Calculations on a ferromagnetic Ni(100) slab with one Zn-for-Ni substitution 1.7 Å below the surface with RPBE on rescaled rev-vdW-DF2 geometries (remark: the same calculation in rev-vdW-DF2 missed its lab check on pure metals) yield an E_sub (Zn from Zn(s), Ni to FM Ni(s)) of -0.33 eV and an impurity segregation energy, E(this site) − E(same site type 5.2 Å deep) of 0.07 eV.
Calculations on Rh substituting for one Cu atom at a depth of 5.4 Å in Cu(100) with r²SCAN+rVV10 on rescaled rev-vdW-DF2 geometries (remark: the same calculation in rev-vdW-DF2 missed its lab check on pure metals) yield an E_sub (Rh replacing Cu, solid Rh and Cu as references) of -0.02 eV.
With rev-vdW-DF2, we obtain for one germanium atom incorporated on the silicon sublattice of Ti5Si3 at 2.6 Å below the Si/Ti-terminated (0001) face (remark: this method missed its lab check on pure metals) an E_sub (Ge replacing Si, solid Ge and Si as references) of 0.16 eV.
Calculations on Nb substituting for one Ti atom 1.0 Å beneath the Si-terminated (021) surface of C49-TiSi2 (a < c < b axis convention) with r²SCAN+rVV10 on rescaled rev-vdW-DF2 geometries (remark: the same calculation in rev-vdW-DF2 missed its lab check on pure metals; the real surface would probably be partly covered by its own adatoms) yield an E_sub (Nb replacing Ti, solid Nb and Ti as references) of 0.21 eV and an impurity segregation energy, E(this site) − E(same site type 4.5 Å deep) of -0.05 eV.